Computed values

## interstitial O near the a-HfO₂/a-In₂O₃ interface, 1.4 Å deep in the a-In₂O₃ layer measured from interface 1, with bonds to 2 In and 1 O when charged +2, and to 4 In when charged -2
hybrid DFT (HSE06) results
remark: one site in one model; a metastable level; the glass itself may hold the carrier; its depth differs with its charge; this method missed its lab check; includes rebonding
vertical transition level relative to the a-In₂O₃ valence band maximum, q = +1 → 0: 2.74 eV
energy gained by relaxing the defect in charge state 0 from the geometry of charge state +1: 1.81 eV
1D configuration coordinate offset ΔQ, charge states +1/0: 25.0 amu^½ Å